When rhombohedral CdAl$_{4}$Sb$_{4}$S (11$\bar{2}$0) (space group R3m, rhombohedral) (t$_{film}$ = 6.5 Å) is calculated with r2SCAN meta-GGA, the electron affinity (EA) is 4.65 eV.
We ran HSEsol on orthorhombic Pb$_{2}$CdS$_{3}$ (0 0 1) (space group Immm, orthorhombic) (t$_{film}$ = 12.1 Å) and found that its electron affinity (EA) is 3.15 eV.
We ran r²SCAN+D3(BJ)+SOC on the (001) surface of SnGe2 (space group I41/amd) (4.5 Å film, hydrogen-capped) and found that its electron affinity (EA) is 2.81 eV.
We ran HSE12s on the (10-10) surface of Al3As2Sb (space group P63mc) (7.1 Å film) and found that its electron affinity (EA) is 3.72 eV.